{"formula": "monoclinic In2GaAl4PAs6", "sg": "Cm", "xc": "DFT (r2SCAN)", "remark": "doubtful: it includes the strain energy of another functional's geometry", "mixing enthalpy with respect to Cm Ga3Al4PAs6 and Cm In3Al4PAs6 [meV/atom]": -0.001}
{"formula": "InGa2Al4PAs6", "sg": "Cm", "xc": "DFT (r2SCAN)", "remark": "doubtful: it includes the strain energy of another functional's geometry", "mixing enthalpy with respect to Cm Ga3Al4PAs6 and Cm In3Al4PAs6 [meV/atom]": 4.839}